TiN
functional: DFT-PBE
density of states within about 0.2 eV of the Fermi energy: 0.426 states/eV per atom
Fermi-surface average of v_F: 7.005 10⁵ m/s
VRH shear modulus G: 185.1 GPa
Young's modulus (Voigt–Reuss–Hill average): 454.1 GPa
C12: 127.3 GPa
C44: 162.4 GPa
lab value: shear modulus 173 GPa (Brillouin scattering), Young's modulus 440 GPa, C12 165 GPa (cubic), C44 163 GPa (cubic)